Calculated properties

1. R-3m Ti₈C₅(01-12) deposited on Fm-3m MgO(100): r²SCAN+rVV10 with HSE06 band edges (remark: this method failed a lab check: a barrier's change between two metals on one substrate) n-type Schottky barrier height 2.30 eV, p-type Schottky barrier height 4.39 eV
2. P6₃/mmc Nb₂AlC(10-10) deposited on P-1 Fe₃Al₂Si₃(001): r²SCAN+rVV10 with HSE06 band edges (remark: this method failed a lab check: a barrier's change between two metals on one substrate) n-type Schottky barrier height 0.793 eV, p-type Schottky barrier height 0.211 eV
3. Co(0001)/ML PtSe₂ contact: r²SCAN+rVV10 with HSE06 band edges (remark: this method failed a lab check: a barrier's change between two contacts, against spectra) n-type Schottky barrier height 1.06 eV, p-type Schottky barrier height 0.684 eV
4. interface between ZrSi and Si(100): r²SCAN with HSE06 band edges n-type Schottky barrier height 0.437 eV, p-type Schottky barrier height 0.682 eV
5. Fm-3m Cu(100) on F-43m ZnS(100): r²SCAN+rVV10 with HSE06 band edges (remark: this method failed a lab check: a barrier's change between two metals on one substrate) n-type Schottky barrier height 1.95 eV, p-type Schottky barrier height 1.46 eV; vs observed: Cu on ZnS: Schottky barrier for electrons 1.75 eV (300 K)
6. Ti(0001)–β-YF3-type YF₃(111) interface: r²SCAN+rVV10 with HSE06 band edges n-type Schottky barrier height 2.99 eV
7. Fm-3m Au(111) deposited on F-43m AlSb(111)A, fit 2: r²SCAN+rVV10 with HSE06 band edges (remark: this method failed a lab check: a barrier's change between two metals on one substrate) n-type Schottky barrier height 0.949 eV, p-type Schottky barrier height 0.605 eV; vs observed: Au on AlSb: Schottky barrier for electrons 1.03 eV (300 K, n-type, chemically etched surface, I-V), Schottky barrier for holes 0.55 eV (interface Fermi level relative to valence band maximum)
8. Fm-3m CoSi₂(110) deposited on P6₃mc AlN(11-20): r²SCAN+rVV10 with HSE06 band edges (remark: this method failed a lab check: a barrier's change between two metals on one substrate) n-type Schottky barrier height 2.52 eV, p-type Schottky barrier height 3.13 eV
9. Pm-3m HoRh(110) deposited on Fm-3m CdF₂(111): r²SCAN+rVV10 with HSE06 band edges (remark: this method failed a lab check: a barrier's change between two metals on one substrate; 4f levels left out) n-type Schottky barrier height -0.0440 eV, p-type Schottky barrier height 5.27 eV
10. Cu₃Au(111)/ML PtTe₂ contact: r²SCAN+rVV10 with HSE06 band edges (remark: this method failed a lab check: a barrier's change between two contacts, against spectra) n-type Schottky barrier height 0.776 eV, p-type Schottky barrier height -0.125 eV
11. I4/mmm NbPd₃(001) deposited on P4₂/mnm SnO₂(100), fit 3: r²SCAN+rVV10 with HSE06 band edges (remark: this method failed a lab check: a barrier's change between two metals on one substrate) n-type Schottky barrier height -0.546 eV, p-type Schottky barrier height 3.40 eV
12. Ti(0001)/ML MoTe₂ contact: r²SCAN+rVV10 with HSE06 band edges (remark: this method failed a lab check: a barrier's change between two contacts, against spectra) n-type Schottky barrier height 0.641 eV, p-type Schottky barrier height 0.735 eV
13. Pm-3m TbMg(110) deposited on P4₂/mnm ZnF₂(110): r²SCAN+rVV10 with HSE06 band edges (remark: this method failed a lab check: a barrier's change between two metals on one substrate; 4f levels left out) n-type Schottky barrier height 0.435 eV, p-type Schottky barrier height 5.72 eV
14. Cmcm TiSi₂(010) deposited on R-3c GaF₃(01-12): r²SCAN+rVV10 with HSE06 band edges (remark: this method failed a lab check: a barrier's change between two metals on one substrate) n-type Schottky barrier height 2.21 eV, p-type Schottky barrier height 5.55 eV
15. I4/mcm TiSb2(110) on F-43m BAs(110): r²SCAN+rVV10 with HSE06 band edges (remark: this method failed a lab check: a barrier's change between two metals on one substrate) n-type Schottky barrier height 1.50 eV, p-type Schottky barrier height 0.257 eV
16. P6₃/mmc Ti₃Al(10-10) deposited on F-43m BAs(110): r²SCAN+rVV10 with HSE06 band edges (remark: this method failed a lab check: a barrier's change between two metals on one substrate) n-type Schottky barrier height 0.875 eV, p-type Schottky barrier height 0.879 eV
17. I4/mmm ZrAl₃(001) deposited on P4mm BaTiO₃(100): r²SCAN+rVV10 with HSE06 band edges (remark: this method failed a lab check: a barrier's change between two metals on one substrate) n-type Schottky barrier height 0.176 eV, p-type Schottky barrier height 3.11 eV
18. P6/mmm YCu₅(0001) deposited on P-3m1 Mg₃Sb₂(01-11), fit 2: r²SCAN+rVV10 with HSE06 band edges (remark: this method failed a lab check: a barrier's change between two metals on one substrate) n-type Schottky barrier height 0.539 eV, p-type Schottky barrier height -0.0211 eV
19. amorphous Al0.5Si0.5O1.07N0.46 on 4H-SiC: r²SCAN with hybrid band edges (remark: a learned potential made the glass; this method failed a lab check: barrier for electrons) conduction band offset (Al₀.₅Si₀.₅O₁.₀₇N₀.₄₆ relative to 4H-SiC) 1.51 eV
20. Nb(110)–Al₂O₃(11−20) (corundum type) interface: r²SCAN+rVV10 with HSE06 band edges n-type Schottky barrier height 3.01 eV
21. a-Al₀.₆La₀.₄O₁.₅ on 4H-SiC: r²SCAN with hybrid band edges (remark: a learned potential made the glass; this method failed a lab check: barrier for electrons) conduction band offset (Al₀.₆La₀.₄O₁.₅ relative to 4H-SiC) 1.01 eV
22. P6₃/mmc Zn(0001) deposited on R-3c InF₃(0001): r²SCAN+rVV10 with HSE06 band edges (remark: this method failed a lab check: a barrier's change between two metals on one substrate) n-type Schottky barrier height 0.945 eV, p-type Schottky barrier height 5.49 eV
23. Fm-3m LuS(100) on Fm-3m MgO(100): r²SCAN+rVV10 with HSE06 band edges (remark: this method failed a lab check: a barrier's change between two metals on one substrate) n-type Schottky barrier height 1.90 eV, p-type Schottky barrier height 4.79 eV
24. Pnma Co2Si(001) on Pnma MoO3(100): r²SCAN+rVV10 with HSE06 band edges (remark: this method failed a lab check: a barrier's change between two metals on one substrate) n-type Schottky barrier height 0.233 eV, p-type Schottky barrier height 2.97 eV